Task: estimate the r2SCAN with HSE06's shift result for a-(ZrO2)0.38(HfO2)0.35(TiO2)0.27 (remark: a learned potential made the glass).
Answer: theoretical Tauc gap 4.40 eV and optical constant n at 633 nm 2.214

Q: What does r2SCAN with HSE06's shift give for a-(ZrO2)0.461(HfO2)0.416(La2O3)0.124 (remark: a learned potential made the glass)?
A: The theoretical Tauc gap is 5.23 eV and the optical constant n at 633 nm is 2.116.

Q: What does r2SCAN+rVV10 give for a-Al0.51B0.25Si0.24O1.198N0.281 (remark: a learned potential made the glass)?
A: The density (d) is 2.642 g cm⁻³, the tensile modulus is 114 GPa, the ⟨CN_cation⟩ is 3.95, the average nearest-neighbor bond length is 1.701 Å and the formation energy relative to the pure elements is -2.57 eV/atom.

Task: estimate the DFT (r2SCAN) result for a-(HfO2)0.686(Al2O3)0.163(GeO2)0.151 (remark: a learned potential made the glass).
Answer: static dielectric constant 13.7

Task: estimate the DFT (r2SCAN) result for amorphous Hf58Si42 oxide (remark: a learned potential made the glass).
Answer: static dielectric constant 10.9

Task: estimate the DFT (r2SCAN) result for a-Ge14Sb33Se53 (remark: a learned potential made the glass).
Answer: static dielectric constant 22.1

Q: What does r2SCAN with HSE06's shift give for a-(HfO2)0.73(Al2O3)0.124(ZrO2)0.146 (remark: a learned potential made the glass)?
A: The theoretical Tauc gap is 5.47 eV and the optical constant n at 633 nm is 2.021.

Q: What does DFT (r2SCAN) give for Fe67Ta19Ni14 metallic glass (remark: a learned potential made the glass)?
A: The density (d) is 10.32 g cm⁻³, the ⟨CN⟩ is 12.6, the average nearest-neighbor bond length is 2.643 Å and the formation energy relative to the pure elements is 0.0902 eV/atom.